Calculated properties

Hf$_{2}$SSe$_{5}$Zr (P3m1) (ε$_{biax}$ = -0.8% in the (0001) plane) was studied in PBE+D3(BJ), where its volume equals 24 Å³ per atom. Pb2HfTiO6 (Pmm2) was studied in HSE06 hybrid DFT, where its computed band gap equals 3.6 eV. Cr$_{3}$Mo$_{4}$N$_{8}$Ti (P3m1) (ε$_{biax}$ = -3% in the (0001) plane) was studied in r2SCAN meta-GGA, where its volume equals 9 Å³ per atom. GdPd (Cmcm) was studied in DFT (PBEsol), where its density of states within about 0.2 eV of the Fermi level equals 0.761 states/eV per atom, its mean Fermi velocity equals 4.300 10⁵ m/s, its spin polarisation near the Fermi level equals -11.82 % and its largest spin moment on one atom equals 6.839 μB.